Q: What does r2SCAN meta-GGA give for Ba2ScBiO2Te3 in Cm?
A: The electron effective mass is 0.82 m₀.